NbVBr2Cl2 (space group P-1) by r2SCAN+U+rVV10 => maximum magnetic moment on an individual atom 2.46 μ_B, magnetic polarization J 0.00 T, energy gain of the FM state over the most stable alternative spin configuration -92 meV per magnetic atom
Mn2CrHf2N5 (space group Cmc2_1) by r2SCAN+rVV10 => maximum magnetic moment on an individual atom 3.60 μ_B, magnetic polarization J 0.00 T
Ni5V2O10F2 (space group P-1) by r2SCAN+rVV10 => maximum magnetic moment on an individual atom 1.60 μ_B, magnetic polarization J 0.00 T, energy gain of the FM state over the most stable alternative spin configuration -35.3 meV per magnetic atom
Gd2UHfN4 (space group R3m) by r2SCAN (remark: the magnetic order is undecided) => maximum magnetic moment on an individual atom 6.93 μ_B, magnetic polarization J 0.00 T, absolute value of the spin polarization at E_F 0.0 %, energy gain of the FM state over the most stable alternative spin configuration -1 meV per magnetic atom
Mn4NCl5 (space group C222) by r2SCAN+U+rVV10 => maximum magnetic moment on an individual atom 3.89 μ_B, magnetic polarization J 0.00 T, energy gain of the FM state over the most stable alternative spin configuration -130 meV per magnetic atom
Fe5Al8 (space group I4/mmm) by r2SCAN => maximum magnetic moment on an individual atom 2.78 μ_B, magnetic polarization J 0.60 T, absolute value of the spin polarization at E_F 15 %, energy gain of the FM state over the most stable alternative spin configuration 29.7 meV per magnetic atom
MnFe3Co (space group P4/mmm) by r2SCAN (remark: the magnetic order is undecided) => maximum magnetic moment on an individual atom 3.25 μ_B, magnetic polarization J 2.26 T, absolute value of the spin polarization at E_F 4 %, energy gain of the FM state over the most stable alternative spin configuration 57 meV per magnetic atom
CuMn2SnSe4 (space group I-42m) by PBE => maximum magnetic moment on an individual atom 3.94 μ_B, magnetic polarization J 0.00 T, absolute value of the spin polarization at E_F 0.0 %, energy gain of the FM state over the most stable alternative spin configuration -50 meV per magnetic atom
KAuBi (space group P6_3/mmc) by HSE06 => maximum magnetic moment on an individual atom 0.12 μ_B, magnetic polarization J 0.05 T
Zr6Fe14Co8Zn (space group R3m) by r2SCAN => maximum magnetic moment on an individual atom 2.89 μ_B, magnetic polarization J 1.30 T, absolute value of the spin polarization at E_F 29 %, energy gain of the FM state over the most stable alternative spin configuration 54 meV per magnetic atom
Cr2S2Cl (space group Pnma) by r2SCAN+rVV10 => maximum magnetic moment on an individual atom 3.36 μ_B, magnetic polarization J 0.88 T, absolute value of the spin polarization at E_F 100 %, energy gain of the FM state over the most stable alternative spin configuration 5 meV per magnetic atom
Rb2NiF5 (space group P4/mmm) by HSE06 => maximum magnetic moment on an individual atom 0.85 μ_B, magnetic polarization J 0.00 T, energy gain of the FM state over the most stable alternative spin configuration -65 meV per magnetic atom